Crystal; Space group; System; Theory; Remark; Formation energy [eV]; observed
Mg₃N₄Sr₃; P2/m; neutral hydrogen at an interstitial site, 30-atom simulation cell, with respect to the elemental phases; r²SCAN; doubtful: it includes the strain energy of another functional's geometry; -0.5; -
BaSr2Ti2SnO9; P3m1; neutral Ti vacancy (site 2 of 2), 30-atom cell, from the pure elements; GGA-PBE; -; 14.4; -
Ge₂Pt; Pnnm; neutral platinum self-interstitial, supercell of 24 atoms, under platinum-rich conditions; vdW-DF-cx; doubtful: it includes the strain energy of another functional's geometry; 1.4; -
ZrMoN2; P-6; neutral Zr vacancy (3-fold site), 36-atom cell, from the pure elements; PET-OMat-S (machine-learned potential); -; 3.5; -
CuInO₄Sn; Imma; neutral indium monovacancy, 28-atom simulation cell, with respect to the elemental phases; DFT-LDA; doubtful: it includes the strain energy of another functional's geometry; 4.7; -
N₅Sc₄Y; I4/mmm; neutral yttrium monovacancy, 50-atom simulation cell, with respect to the elemental phases; MACE-MPA-0 (machine-learned potential); -; 7.1; -
bct Sn; I4/mmm; neutral lattice vacancy, 32-atom simulation cell, with respect to the elemental phases; GFN1-xTB (tight binding); -; 2.2; Sn (I41/amd): vacancy formation energy 0.51 eV (assignment to single vacancy uncertain)
Al₂Ga₄InSb₇; Cm; neutral indium-on-gallium antisite (site 4 of 4), 42-atom simulation cell, with respect to the elemental phases; SevenNet-l3i5 (machine-learned potential); -; 0.0; -
TaSnS4; P2/m; neutral Sn interstitial, 24-atom cell, from the pure elements; PET-MAD-S 1.6 (machine-learned potential); doubtful: it includes the strain energy of another functional's geometry; 1.2; -
MoSi₆W₂; C222; neutral hydrogen at an interstitial site, 36-atom simulation cell, with respect to the elemental phases; GGA-PBE; -; 2.1; -
AlGaN₂; P3m1; neutral aluminum monovacancy (site 2 of 2), 32-atom simulation cell, with respect to the elemental phases; RPBE; doubtful: it includes the strain energy of another functional's geometry; 8.6; -
Sn3SiC4; P-43m; neutral Sn-on-Si antisite, 32-atom cell, from the pure elements; r²SCAN; -; 1.7; -
Ga2AlPAs2; Imm2; neutral Ga-on-Al antisite, 30-atom cell, from the pure elements; r²SCAN; doubtful: it includes the strain energy of another functional's geometry; 0.4; -
W3MoSe8; P-6m2; neutral Se-on-W antisite (site 1 of 2), 36-atom cell, from the pure elements; PBE+D3(BJ); -; 4.7; -
AsIn₄P₃; I-42m; neutral arsenic monovacancy, 32-atom simulation cell, with respect to the elemental phases; MACE-MPA-0 (machine-learned potential); -; 2.1; -
NbSe₄V; P-6m2; neutral niobium monovacancy, 24-atom simulation cell, with respect to the elemental phases; DFT-LDA; doubtful: it includes the strain energy of another functional's geometry; 4.5; -
N₂OSiTi; Cc; neutral silicon-on-titanium antisite, 40-atom simulation cell, with respect to the elemental phases; GGA-PBE; doubtful: it includes the strain energy of another functional's geometry; 0.6; -
Mo₃ReS₈; Pmm2; neutral molybdenum monovacancy (site 3 of 3), 24-atom simulation cell, with respect to the elemental phases; rev-vdW-DF2; -; 6.4; -
BiSbSe₄Sn; R3m; neutral antimony monovacancy, 28-atom simulation cell, with respect to the elemental phases; SCAN; doubtful: it includes the strain energy of another functional's geometry; 1.2; -
face-centered cubic Ag; -; neutral oxygen at an interstitial site, 27-atom simulation cell, with respect to the elemental phases; GGA-PBEsol; -; 0.6; -
GeO₈Si₃; Immm; neutral germanium-on-silicon antisite (site 2 of 2), 36-atom simulation cell, with respect to the elemental phases; MACE-MPA-0 (machine-learned potential); -; 3.1; -
GeO₈SiZn₄; I-4; neutral zinc self-interstitial, 28-atom simulation cell, with respect to the elemental phases; GGA-PBEsol; -; 3.3; -
Pt₂Se₆Ti; P-3m1; neutral platinum monovacancy, 36-atom simulation cell, with respect to the elemental phases; MACE-MPA-0 (machine-learned potential); doubtful: it includes the strain energy of another functional's geometry; 2.4; -
MoN₂V; P6₃/mmc; neutral vanadium monovacancy, 32-atom simulation cell, with respect to the elemental phases; r²SCAN; doubtful: it includes the strain energy of another functional's geometry; 4.6; -